According to r²SCAN+rVV10, Bi15 La32 Ru1 Sb15 Te1 [Pm-3m] has a total magnetic moment per atom of 0.00 μB/atom.
At the DD-RSH-CAM with spin-orbit coupling level, Ag3InF6 [P21/c] shows a calculated band gap of 5.35 eV.
At the DFT-r2SCAN level, the Cr1 Ga2 Pt4 (0 0 1) surface [Pnma] (remark: on (001), O next to Ga and Pt, H to Pt) shows a r2SCAN dissociative adsorption energy of H2O (adjacent fragments) of -0.25 eV.
According to DFT-r2SCAN, Al2 C2 Sr1 [P-3m1] has a theoretical density of 3.90 g/cm3, a decomposition energy (negative if stable) of -4 meV/atom and a cohesive energy of the solid of 5.07 eV/atom.
According to r²SCAN+rVV10, Ba7 Bi3 O2 [I4/mmm] has a total magnetic moment per atom of 0.00 μB/atom.
According to r²SCAN+rVV10, Bi1 Ca2 Cs2 Sb1 [P4/nmm] has a theoretical density of 4.31 g/cm3, a decomposition energy (negative if stable) of 0 meV/atom and a cohesive energy of the solid of 2.87 eV/atom.
According to DFT-r2SCAN, B1 RbF has an energy gain upon hole self-trapping of 1.20 eV, a self-trapped hole level depth of 4.22 eV and a hole polaron migration barrier of 0.16 eV.
According to DFT-r2SCAN, the N2 O3 Zr3 (1 1 1) surface [C2] has a surface energy per unit area of 1.08 J/m².
At the DFT-r2SCAN level, F6 Pd1 Sn1 [R-3] shows a bulk modulus K of 27 GPa.
According to r²SCAN+rVV10, Ge2 Hf1 Sb1 Te1 Zr1 [P4/nmm] has a volume of 21.1 Å³ per atom.
At the DFT-r2SCAN level, a neutral N vacancy in Hf26Nb2Mo4C19N13 [P4/mmm] (N-rich) shows a formation energy E_f of 0.43 eV.
According to r²SCAN+rVV10, Ag1 Ba1 Li1 S4 Sn1 [I-4] has a volume of 24.0 Å³ per atom.
According to DFT-r2SCAN, the Au2 Si2 Sm1 (1 0 2) surface [I4/mmm] has a WF of 4.08 eV.
At the the study of adsorption in BEEF-vdW (on RPBE's structures) level, the (0001) surface of BiPtTe [P3m1] shows a BEEF-vdW ensemble spread of the H* binding energy of 0.13 eV, a Bayesian error estimate for the CO adsorption energy (BEEF-vdW) of 0.08 eV and a BEEF-vdW ensemble spread of the difference between the H* and CO* binding energies of 0.14 eV.
At the DFT-r2SCAN level, La3SnC [Pnma] (remark: the magnetic order is undecided) shows a total magnetic moment per atom of 0.11 μB/atom.
At the DFT-r2SCAN level, Ga1 La2 Pd1 [Imma] shows a bulk modulus K of 60 GPa.
At the DFT-r2SCAN level, the B4 Ir4 Lu1 (1 0 0) surface [P42/n] (remark: on (100), nearest to Ir and Lu) shows a r2SCAN dissociative adsorption energy of CH4 (adjacent fragments) of 0.15 eV.
According to DFT-r2SCAN, Li3Ti3Ta5Ir8Si8 [R3m] has a heat of formation of -0.86 eV/atom.
According to r²SCAN+rVV10, S5 Sc3 Tl1 [P21/m] has a volume of 22.7 Å³ per atom.
According to DFT-r2SCAN, HfTi5CN5 [P3m1] (no spin) has a volume of 10.0 Å³ per atom.
When TlGaSe2 (C2/c) is measured, the density is 6.4 g/cm³. According to r²SCAN+rVV10, monoclinic TlGaSe2 [C2/c] has a theoretical density of 6.47 g/cm3, a decomposition energy (negative if stable) of -80 meV/atom and a cohesive energy of the solid of 3.37 eV/atom.
At the r²SCAN+rVV10 level, Tl3Sc(AsO4)4 [C2/m] shows a total magnetic moment per atom of 0.00 μB/atom.
At the DFT-r2SCAN level, the Co1 Fe1 Si2 (1 0 0) surface [P21] (remark: on (100), next to Co) shows a H2 dissociation barrier relative to the adsorbed molecule at the r2SCAN level of 0.15 eV, a DFT-r2SCAN transition-state energy for bond cleavage in H2 of -0.54 eV and a r2SCAN dissociative adsorption energy of H2 (adjacent fragments) of -0.61 eV.
At the DFT-r2SCAN level, Al2 Ge2 O7 [C2/c] shows a theoretical density of 4.18 g/cm3 and a cohesive energy of the solid of 5.60 eV/atom.
At the DFT-r2SCAN level, La4Cu3RhO12 [P21/c] shows a total magnetic moment per atom of 0.00 μB/atom.
According to r²SCAN+rVV10, CaHg2F6 [P-62m] has a total magnetic moment per atom of 0.00 μB/atom.
According to evGW0 from r²SCAN, CaAl2C2 [P-3m1] has an Eg^dir (evGW₀) of 3.08 eV.
At the DFT-r2SCAN level, the Hf1 Ni4 Si2 (2 1 1) surface [P42/mnm] (NSP calculation) shows a surface energy per unit area of 2.15 J/m².
According to DFT-r2SCAN, the (11-20) surface of Ba4HfO6 [R-3c] has a VBM depth below vacuum of 3.59 eV.
According to DFT-HSE06, Cs2 Mg1 S4 Si1 [C2/c] has a heat of formation of -1.30 eV/atom.
At the DFT-r2SCAN level, the Ca1 Hf1 N2 (10-14) surface [R-3m] shows a surface energy per unit area of 1.12 J/m².
According to DFT-HSE06, Ir1 O3 Rb1 [P63/mmc] has a calculated minimum direct energy gap of 0.43 eV.